Simulation summary

At the r2SCAN+rVV10 level, the reaction Ru(EtCp)2 → C14H17Ru* + H* (by C-H scission; Ru(EtCp)2 = bis(ethylcyclopentadienyl)ruthenium) at a full inhibitor layer of ethanol (bound by EtOH → C2H5O* + ½ H2; 4.7 per nm²), less one molecule per cell, on clean (111) facet of Cu (slab cell with a surface area of 1.48 nm²) (remark: an unconfirmed saddle; the inhibitors move aside, over an unknown barrier) shows a reacting C-H distance at the transition state of 1.70 Å, a reacting H-Cu distance at the transition state of 1.65 Å and a reacting C-Cu distance at the transition state of 2.00 Å. According to rev-vdW-DF2, outward diffusion of F at the Al/Rh-terminated RhAl(110) surface (1.3 F atoms/nm², from its most stable site 2.15 to 4.3 Å deep to that on the surface) (remark: not checked against measurements) has an overall classical barrier height (ZPE excluded) of 0.29 eV, a barrier zero-point correction ΔZPE of -0.01 eV and an attempt frequency at 300 °C of 4.7e+12 s⁻¹. According to r²SCAN, sodium incorporated on the lanthanum sublattice in hexagonal La2O3 (P-3m1) has a Bader charge of the Na atom in charge state 0 of 0.87 e and a Bader charge of the Na atom in charge state -2 of 0.87 e. At the harmonic transition-state theory on optB88-vdW//rev-vdW-DF2 level, the decomposition of surface-bound HCOO to surface-bound CO2 and H on Ir(111) with 13.6 coadsorbed F atoms per nm² (lateral cell area: 1.03 nm²) (remark: the same calculation in rev-vdW-DF2 missed its lab check on clean surfaces' barriers; the barrier may be too high, as the path starts above the reactants' lowest state; the saddle is mainly another motion than the bond's breaking) shows a log10 of the forward rate coefficient in s⁻¹ at 200 °C of -6.4, a log10 of the forward rate coefficient in s⁻¹ at 300 °C of -2.7, a log10 of the forward rate coefficient in s⁻¹ at 400 °C of -0.1 and a log10 of the backward rate constant in site⁻¹ s⁻¹ at 300 °C and unit coverages of -2.5. According to PBEsol on HSE06 geometries, Ga on N's site in wurtzite GaN (P63mc) (charge +3, spin 1/2, about Cs symmetry, nucleus: Ga with 4 N at 1.92 to 1.96 Å, 4.63 Å from the atom with the most spin, mean of 2 alike) (remark: this charge is never the stable one; the isotropic part lacks core polarization) has an isotropic hyperfine parameter a(⁶⁹Ga) of 31.7 MHz and an anisotropic part (A∥ − a_iso)/2 of the ⁶⁹Ga hyperfine interaction of 4.35 MHz. According to HISS, interstitial O in non-crystalline In-Zn oxide of metal ratio In:Zn = 5:1 (site relaxing to a peroxide at q = 0, first O: d(O–In) = 2.26, 2.33 Å, second O: d(O–Zn) = 2.06 Å, d(O–In) = 2.29, 2.36 Å) (remark: a learned potential made the glass; not checked against measurements, and a related check on crystals missed; one site in one model) has a transition level ε(0/2-) measured down from the CBM of 0.86 eV and a transition level ε(0/2-) measured from the VBM of 1.77 eV. At the rev-vdW-DF2//r2SCAN+rVV10 level, the reaction SiH2Cl* → SiH* + HCl(g) (elimination from an adsorbed fragment; the group's Cl leaves with one of its own H atoms) at the two atoms of one dimer (Si-SiH2Cl and Si-H) on otherwise H-covered Si(001)-2×1 (2.36 nm² cell) (remark: not checked against measurements) shows a reaction barrier referenced to the starting point of the path of 2.66 eV and a reverse barrier from the adsorbed products of 0.23 eV. According to ωB97M-V//ωB97X-D3(BJ), the reaction ReO2H(g) → ReO2(g) + H(g) (remark: not checked against measurements; a ground state's spin is unsure) has a 0 K bond dissociation energy of 3.33 eV.